Ir6 Mo1 Ti1 (P4/mmm); r²SCAN; elastic constant (C11): 677 GPa; elastic constant (C12): 122 GPa; elastic constant (C13): 226 GPa; elastic constant (C33): 580 GPa; elastic constant (C44): 277 GPa; elastic constant (C66): 169 GPa
Bi2 In1 Ni1 O6 (Pc); r²SCAN+U; elastic constant (C46): -1.7 GPa
AgMg(SO4)2 (P-1); r²SCAN; elastic constant (C11): 86.8 GPa; elastic constant (C12): 17.5 GPa; elastic constant (C13): 34.5 GPa; elastic constant (C22): 66.5 GPa; elastic constant (C23): 27.3 GPa; elastic constant (C33): 51.4 GPa
NaTbGeO4 (Pnma); r²SCAN; elastic constant (C44): 43.0 GPa; elastic constant (C55): 50.4 GPa; elastic constant (C66): 48.3 GPa
Cu4 Ge3 La2 Si1 (P-4m2); r²SCAN; elastic constant (C11): 168 GPa; elastic constant (C12): 59.6 GPa; elastic constant (C13): 80.0 GPa; elastic constant (C33): 155 GPa; elastic constant (C44): 61.9 GPa; elastic constant (C66): 50.7 GPa
W3NiP4 (Pm); r²SCAN; elastic constant (C46): -22.9 GPa
Co1 Pd1 Zr2 (C2/m); r²SCAN; elastic constant (C44): 41.7 GPa; elastic constant (C55): 41.0 GPa; elastic constant (C66): 35.7 GPa; elastic constant (C15): -0.7 GPa; elastic constant (C25): -2.0 GPa; elastic constant (C35): 3.4 GPa
Bi1 Pt2 Te1 (P-6m2); r²SCAN; elastic constant (C11): 155 GPa; elastic constant (C12): 109 GPa; elastic constant (C13): 92.6 GPa; elastic constant (C33): 215 GPa; elastic constant (C44): 16.8 GPa
Mg1 Mn2 Se3 (Immm); r²SCAN; elastic constant (C11): 128 GPa; elastic constant (C12): 40.0 GPa; elastic constant (C13): 43.6 GPa; elastic constant (C22): 129 GPa; elastic constant (C23): 41.3 GPa; elastic constant (C33): 126 GPa
N1 Ta1 V2 (C2/m); r²SCAN; elastic constant (C11): 427 GPa; elastic constant (C12): 167 GPa; elastic constant (C13): 163 GPa; elastic constant (C22): 475 GPa; elastic constant (C23): 122 GPa; elastic constant (C33): 456 GPa
D03 TaW3; r²SCAN; elastic constant (C11): 490 GPa; elastic constant (C12): 194 GPa; elastic constant (C44): 112 GPa
H6 I2 Mg1 N2 (C2/m); r²SCAN+rVV10; elastic constant (C46): 1.9 GPa
Ca1 Co2 La2 (Cmmm); r²SCAN; elastic constant (C11): 59.5 GPa; elastic constant (C12): 19.6 GPa; elastic constant (C13): 19.6 GPa; elastic constant (C22): 22.7 GPa; elastic constant (C23): 16.8 GPa; elastic constant (C33): 55.6 GPa
Y4Mg5Zr (P4/mmm); r²SCAN; elastic constant (C11): 61.4 GPa; elastic constant (C12): 38.8 GPa; elastic constant (C13): 41.2 GPa; elastic constant (C33): 64.5 GPa; elastic constant (C44): 48.9 GPa; elastic constant (C66): 48.9 GPa
Al4 Co2 Ni1 (R-3m); r²SCAN; elastic constant (C11): 309 GPa; elastic constant (C12): 97.6 GPa; elastic constant (C13): 86.5 GPa; elastic constant (C33): 275 GPa; elastic constant (C44): 95.5 GPa; elastic constant (C14): 3.5 GPa
CsOH·2H2O (Pca21); r²SCAN; elastic constant (C44): 5.0 GPa; elastic constant (C55): 9.3 GPa; elastic constant (C66): 10.5 GPa